Computed values

BaIr (space group P63/mmc), neutral iridium vacancy defect (site 2 of 2), 32-atom cell, Ir-rich growth conditions; r²SCAN; E_f: 1.41 eV
K2PbZrTe4 (space group P2/m), neutral Pb vacancy, 32-atom cell, from the pure elements; OFR2 (remark: doubtful: it includes the strain energy of another functional's geometry); E_f: 2.64 eV
YTl2BiS4 (space group P2/m), neutral bismuth on the thallium site (site 1 of 2), supercell size: 32 atoms, reference: pure elements; r²SCAN; E_f: 2.17 eV
GaAl5As6 (space group Pmm2), neutral gallium on the aluminum site (site 3 of 3), supercell size: 24 atoms, reference: pure elements; PBEsol; E_f: 0.26 eV
Ni9Si2Sb (space group P4/mmm), neutral Sb vacancy, 48-atom cell, from the pure elements; OFR2 (remark: doubtful: it includes the strain energy of another functional's geometry); E_f: 1.96 eV
HfRh6Sb (space group P4/mmm), neutral carbon interstitial, supercell size: 32 atoms, reference: pure elements; HSE06 (remark: doubtful: it includes the strain energy of another functional's geometry); E_f: -0.23 eV
Ti10NiSnSb4 (space group C2), neutral Ti-on-Sb antisite, 32-atom cell, from the pure elements; HSE06 (remark: doubtful: it includes the strain energy of another functional's geometry); E_f: 2.37 eV
ScZrTaO6 (space group P42nm), neutral scandium on the zirconium site, supercell size: 36 atoms, reference: pure elements; HSE06 (remark: doubtful: it includes the strain energy of another functional's geometry); E_f: 3.18 eV
La2Co2Si (space group R-3m), neutral silicon vacancy defect, supercell size: 35 atoms, reference: pure elements; HSE06 (remark: doubtful: it includes the strain energy of another functional's geometry); E_f: 3.88 eV
BaCuSn (space group P-6m2), neutral Cu-on-Sn antisite, 24-atom cell, from the pure elements; PBEsol; E_f: 1.63 eV
RuPtNi2Al2 (space group P4mm), neutral Al-on-Ni antisite (13-fold site), 24-atom cell, from the pure elements; HSE06 (remark: doubtful: it includes the strain energy of another functional's geometry); E_f: -0.77 eV
In2GaAlAs4 (space group P3m1), neutral indium on the gallium site, supercell size: 32 atoms, reference: pure elements; PBEsol (remark: doubtful); E_f: 0.15 eV
Pb8S5Se3 (space group P-1), neutral selenium on the lead site (site 4 of 4), supercell size: 32 atoms, reference: pure elements; r²SCAN; E_f: 2.53 eV
Nb8RhCo2Sb4 (space group I-42m), neutral Rh-on-Nb antisite, 30-atom cell, from the pure elements; SevenNet-0 (machine-learned potential); E_f: -0.10 eV
Sn2AsTe (space group P-3m1), neutral tin vacancy defect (next to 6 As), supercell size: 36 atoms, reference: pure elements; optB88-vdW (remark: doubtful: it includes the strain energy of another functional's geometry); E_f: 1.00 eV
Zr3S2Se3Te, neutral zirconium vacancy defect (next to 4 S and 2 Se) in a sheet, supercell size: 27 atoms, reference: pure elements; SevenNet-l3i5 (machine-learned potential); E_f: 5.79 eV
Mg3AgIn12 (space group P4/mmm), neutral indium vacancy defect (site 1 of 5), supercell size: 32 atoms, reference: pure elements; PET-OMAD-S (machine-learned potential); E_f: 0.38 eV
Ti4NiAgAl6 (space group Imm2), neutral oxygen interstitial, supercell size: 24 atoms, reference: pure elements; HSE06 (remark: doubtful: it includes the strain energy of another functional's geometry); E_f: -2.62 eV
Ba3Zr2O6 (space group I4/mmm), neutral barium vacancy defect (8-fold site), supercell size: 33 atoms, reference: pure elements; r²SCAN; E_f: 2.42 eV
La2RhAu3Zn4 (space group P-4m2), neutral zinc on the gold site (4-fold site), supercell size: 30 atoms, reference: pure elements; HSE06 (remark: doubtful: it includes the strain energy of another functional's geometry); E_f: 0.49 eV
ScIn4GaN6 (space group P3), neutral In vacancy (site 1 of 2), 36-atom cell, from the pure elements; PBEsol; E_f: 6.59 eV
YPt9Ga2 (space group P4/mmm), neutral Pt vacancy (site 2 of 4), 24-atom cell, from the pure elements; r²SCAN; E_f: 1.03 eV
Sc5Te8 (space group C2/m), neutral Sc vacancy (site 1 of 3), 26-atom cell, Sc-rich; PBEsol; E_f: 4.45 eV
Sr2Au3Ga6 (space group P31m), neutral Sr vacancy, 33-atom cell, from the pure elements; LDA (remark: doubtful: it includes the strain energy of another functional's geometry); E_f: 3.84 eV